## amorphous In-Zn oxide (In:Zn = 5:1), In atom (with a share of the trapped electrons; neighbours O at 2.09, 2.22, 2.25, 2.37 and 2.40 Å; nearest metal In at 2.89 Å; 3.95 Å from the defect) at interstitial H (charge -1; as a hydroxyl; nearest metals In at 2.5 Å, In at 2.5 Å, In at 2.6 Å, In at 2.9 Å and In at 2.9 Å)
r²SCAN ΔSCF results
remark: not checked against measurements; a learned potential made the glass; the structure isn't a minimum in HSE06; it may ionize in a larger cell; metals trap two of the electrons, and in HSE06 such forms are almost never as stable as charge +1; includes a lasting rearrangement of the glass; without the cell's charged background, about 0.2 eV higher per unit of positive charge
E_B(In 3d) − ⟨E_B(In 3d, defect-free film)⟩: -0.46 eV

## amorphous In-Ga-Zn oxide (In:Ga:Zn = 5:1:3), In atom (with a share of the trapped electrons; neighbours O at 2.12, 2.14 and 2.16 Å; nearest metal Zn at 2.54 Å; 2.86 Å from the defect) at interstitial H (charge -1; as a hydroxyl; nearest metals Zn at 2.3 Å, In at 2.6 Å, Ga at 2.8 Å, In at 2.9 Å and Zn at 3.0 Å)
LAK ΔSCF on r²SCAN geometries results
remark: not checked against measurements; a learned potential made the glass; it may ionize in a larger cell; metals trap two of the electrons, and in HSE06 such forms are almost never as stable as charge +1; without the cell's charged background, about 0.2 eV higher per unit of positive charge
E_B(In 3d) − ⟨E_B(In 3d, defect-free film)⟩: -0.53 eV

## zinc(II) oxide (ZnO), In–Na defect pair (In_Zn–Na_Zn), charge 0, atom: In with 4 O at 2.02 to 2.09 Å, part of the defect
PBEsol ΔSCF on r²SCAN geometries results
remark: such values missed their lab check, which had only other elements
In 3d core-level binding energy shift relative to substitutional In on the Zn site in charge state +1: -0.48 eV

## amorphous multicomponent oxide with In, Ga and Zn cations in a mole ratio of 4:1:1, In atom (with a share of the trapped electrons; neighbours O at 2.10, 2.13 and 2.14 Å; nearest metal In at 2.74 Å; 3.69 Å from the defect) at interstitial H (charge -1; as a hydroxyl; nearest metals Zn at 2.5 Å, In at 2.5 Å, In at 2.7 Å, In at 2.8 Å and In at 3.0 Å)
LAK ΔSCF on r²SCAN geometries results
remark: not checked against measurements; a learned potential made the glass; metals trap two of the electrons, and in HSE06 such forms are almost never as stable as charge +1; includes a lasting rearrangement of the glass; without the cell's charged background, about 0.2 eV higher per unit of positive charge
E_B(In 3d) − ⟨E_B(In 3d, defect-free film)⟩: -0.07 eV

## a-SiO2-coated a-InGaZnO4 (model structure 2), In atom (bonded to 5 O at 2.05 to 2.21 Å; 1.8 Å from the defect's centre; 1.4 Å into the amorphous InGaZnO4 from the interface) at a Ga vacancy with added H (charge -2; 1.1 Å into the amorphous InGaZnO4 from the interface) in a stack
HSE06 ΔSCF results
remark: atoms' shifts narrowly missed their lab check; one small model of the interface; includes a wider rearrangement of the stack; atoms move off their sites
In 3d BE shift vs. the same atom without the defect: -1.49 eV

## amorphous In2O3 capped with amorphous HfO2, In atom (bonded to 5 O at 2.11 to 2.34 Å; 2.8 Å from the defect's centre; 3.4 Å into the amorphous In2O3 from the interface) at an O vacancy with 2 N in place of 2 O beside it (charge +5; spin moment 1 μB; 0.7 Å into the amorphous In2O3 from the interface) in a stack
r²SCAN ΔSCF on HSE06 geometries results
remark: atoms' shifts narrowly missed their lab check; one small model of the interface; the mean of any spin-split line; includes a wider rearrangement of the stack; an unsure alignment; atoms move off their sites; the defect has rebonded away from its first site
In 3d BE shift vs. the same atom without the defect: 0.85 eV

## amorphous multicomponent oxide with In, Ga and Zn cations in a mole ratio of 2:1:1, In atom (neighbours O at 2.13, 2.19, 2.20, 2.23 and 2.25 Å; H at 1.79 Å; nearest metal In at 2.93 Å; 1.79 Å from the defect) at an O vacancy holding two H (charge 0; as two H on metals; the missing O was bonded to 1 In, 2 Ga and 1 Zn; nearest metals Ga at 1.7 Å, Zn at 1.8 Å, In at 2.2 Å, Ga at 3.1 Å and In at 3.7 Å)
LAK ΔSCF on r²SCAN geometries results
remark: not checked against measurements; a learned potential made the glass
E_B(In 3d) − ⟨E_B(In 3d, defect-free film)⟩: -0.14 eV

## indium(III) phosphide (InP), N–vacancy defect pair (N_P–Vac_P), charge +1, atom: In with 1 N at 2.18 Å and 2 P at 2.53 to 2.54 Å, 2.2 Å from the defect
r²SCAN ΔSCF results
remark: such values missed their lab check, which had only other elements; one k-point can split like atoms by about 0.3 eV
In 3d XPS chemical shift relative to the defect-free host: 0.89 eV
initial-state contribution to the In 3d core-level shift relative to the perfect crystal: 0.87 eV
core-hole screening component of the indium 3d XPS chemical shift vs. the defect-free crystal: 0.02 eV

## amorphous multicomponent oxide with In, Ga and Zn cations in a mole ratio of 1:3:6, In atom (with a share of the trapped electrons; neighbours O at 2.21, 2.24, 2.36 and 2.37 Å; nearest metal In at 3.07 Å; 2.1 Å from the defect) at an O vacancy holding one H (charge -1; as H on metal; the missing O was bonded to 3 In and 1 Zn; nearest metals In at 2.1 Å, Zn at 2.3 Å, In at 2.4 Å, In at 2.4 Å and In at 3.1 Å)
LAK ΔSCF on r²SCAN geometries results
remark: not checked against measurements; a learned potential made the glass; it may ionize in a larger cell; metals trap two of the electrons, and in HSE06 such forms are almost never as stable as charge +1; without the cell's charged background, about 0.2 eV higher per unit of positive charge
E_B(In 3d) − ⟨E_B(In 3d, defect-free film)⟩: -0.69 eV

## amorphous multicomponent oxide with In, Ga and Zn cations in a mole ratio of 3:1:2, In atom (with a share of the trapped electrons; neighbours O at 2.12, 2.23, 2.33, 2.47 and 2.53 Å; nearest metal In at 3.02 Å; 4.18 Å from the defect) at interstitial H (charge -1; as a hydroxyl; nearest metals Zn at 2.4 Å, Zn at 2.5 Å, Ga at 2.9 Å, Ga at 3.2 Å and In at 3.3 Å)
r²SCAN ΔSCF results
remark: not checked against measurements; a learned potential made the glass; it may ionize in a larger cell; metals trap two of the electrons, and in HSE06 such forms are almost never as stable as charge +1; includes a lasting rearrangement of the glass; without the cell's charged background, about 0.2 eV higher per unit of positive charge
E_B(In 3d) − ⟨E_B(In 3d, defect-free film)⟩: -0.75 eV

## amorphous multicomponent oxide with In, Ga and Zn cations in a mole ratio of 5:1:6, In atom (with a share of the trapped electrons; neighbours O at 2.18, 2.18, 2.20, 2.20 and 2.47 Å; nearest metal In at 2.89 Å; 1.91 Å from the defect) at an O vacancy (charge 0; the missing O was bonded to 2 In and 2 Zn; nearest metals In at 1.6 Å, In at 1.9 Å, Zn at 2.3 Å, Zn at 2.7 Å and Zn at 2.9 Å)
HSE06 ΔSCF on r²SCAN geometries results
remark: not checked against measurements; a learned potential made the glass
E_B(In 3d) − ⟨E_B(In 3d, defect-free film)⟩: -0.16 eV

## In2O3 (amorphous), In atom (neighbours O at 2.05, 2.07 and 2.10 Å; H at 1.75 Å; nearest metal In at 3.40 Å; 1.75 Å from the defect) at interstitial H (charge -1; as H on metal; nearest metals In at 1.7 Å, In at 2.2 Å, In at 2.6 Å, In at 2.8 Å and In at 2.9 Å)
LAK ΔSCF on r²SCAN geometries results
remark: not checked against measurements; a learned potential made the glass; usually not the lowest form at this charge; without the cell's charged background, about 0.2 eV higher per unit of positive charge
E_B(In 3d) − ⟨E_B(In 3d, defect-free film)⟩: 0.07 eV

## amorphous In-Ga oxide (In:Ga = 2:1), In atom (neighbours O at 2.06, 2.06, 2.07 and 2.17 Å; nearest metal Ga at 3.15 Å; 2.32 Å from the defect) at an O vacancy (charge +2; the missing O was bonded to 2 In and 1 Ga; nearest metals Ga at 2.0 Å, In at 2.3 Å, In at 2.6 Å, Ga at 2.9 Å and Ga at 3.7 Å)
r²SCAN ΔSCF results
remark: not checked against measurements; a learned potential made the glass; without the cell's charged background, about 0.2 eV higher per unit of positive charge
E_B(In 3d) − ⟨E_B(In 3d, defect-free film)⟩: 0.68 eV

## amorphous InGaO_x (In/Ga = 1/2), In atom (neighbours O at 2.06, 2.09, 2.09, 2.18, 2.40 and 2.53 Å; nearest metal Ga at 2.95 Å; 2.69 Å from the defect) at interstitial H (charge +1; as a hydroxyl; nearest metals Ga at 2.5 Å, In at 2.6 Å, Ga at 2.6 Å, In at 2.7 Å and In at 2.9 Å)
LAK ΔSCF on r²SCAN geometries results
remark: not checked against measurements; a learned potential made the glass; without the cell's charged background, about 0.2 eV higher per unit of positive charge
E_B(In 3d) − ⟨E_B(In 3d, defect-free film)⟩: 0.56 eV

## amorphous In-Ga-Zn oxide (In:Ga:Zn = 3:1:1), In atom (with a share of the trapped electrons; neighbours O at 2.11, 2.16, 2.16 and 2.20 Å; nearest metal Zn at 2.58 Å; 2.67 Å from the defect) at interstitial H (charge -1; as a hydroxyl; nearest metals Ga at 2.5 Å, In at 2.6 Å, In at 2.7 Å, Zn at 2.8 Å and In at 2.8 Å)
r²SCAN ΔSCF results
remark: not checked against measurements; a learned potential made the glass; it may ionize in a larger cell; metals trap two of the electrons, and in HSE06 such forms are almost never as stable as charge +1; without the cell's charged background, about 0.2 eV higher per unit of positive charge
E_B(In 3d) − ⟨E_B(In 3d, defect-free film)⟩: -0.67 eV

## amorphous In-Ga-Zn oxide (In:Ga:Zn = 10:1:1), In atom (neighbours O at 2.03, 2.07, 2.14, 2.21 and 2.28 Å; nearest metal In at 3.08 Å; 2.16 Å from the defect) at an O vacancy (charge +2; the missing O was bonded to 4 In; nearest metals In at 2.1 Å, In at 2.2 Å, In at 2.5 Å, In at 2.6 Å and Zn at 3.4 Å)
LAK ΔSCF on r²SCAN geometries results
remark: not checked against measurements; a learned potential made the glass; without the cell's charged background, about 0.2 eV higher per unit of positive charge
E_B(In 3d) − ⟨E_B(In 3d, defect-free film)⟩: 0.37 eV